First-principles data

Crystal  Space group  System  Functional  Remark  Largest shift of a host atom [Å]
LiOH  #129  neutral interstitial lithium, 48-atom cell  r²SCAN+D3(BJ)  -  0.363
γ-CsPbCl₃  -  neutral interstitial krypton, 40-atom cell  DFT (r2SCAN)  -  1.064
ordered TiW₀.₅Mo₀.₅Te₄  #25  neutral interstitial lithium, 24-atom cell  r²SCAN+rVV10  -  0.132
Pb₃Sn₂SSe₄  #139  neutral lead monovacancy (next to 4 S and 2 Se), 30-atom cell  DFT (r2SCAN)  -  0.261
Ag₄Cu₃  #160  neutral interstitial copper, 28-atom cell  DFT (r2SCAN)  -  2.868
Hg₂WO₄  #15  neutral oxygen monovacancy (3-fold site), 28-atom cell  DFT (PBEsol)  doubtful: a reported test of magnetic order or of stability may not show what is said of it  1.028
TiMo₈  #139  neutral interstitial hydrogen, 27-atom cell  DFT (r2SCAN)  -  0.067
Cd3ZnS2Te2  P3m1  neutral Zn vacancy, 32-atom cell  DFT (r2SCAN)  -  0.125
CaFeSbO₅  #15  neutral interstitial xenon, 32-atom cell  DFT (r2SCAN)  -  1.339
In₃Ga₃AlSb₇  #1  neutral interstitial aluminum, 28-atom cell  DFT (r2SCAN)  -  0.244
La₃Pt₄Ge₂Si₂  #71  neutral interstitial lanthanum, 33-atom cell  DFT (r2SCAN)  -  1.355
Y₄AuAg₃  #123  neutral interstitial silver, 32-atom cell  DFT (r2SCAN)  -  1.213
Al₇As₅Sb₂  #119  neutral interstitial oxygen, 28-atom cell  DFT (r2SCAN)  -  0.823
Zr₈C₄O  #115  neutral interstitial oxygen, 26-atom cell  DFT (r2SCAN)  -  0.051
Hf4ZrSe6Te4  P3m1  neutral Se interstitial, 45-atom cell  r²SCAN+D3(BJ)  -  2.377
In₅AlAs₅Sb  #156  neutral interstitial indium, 36-atom cell  DFT (r2SCAN)  -  0.265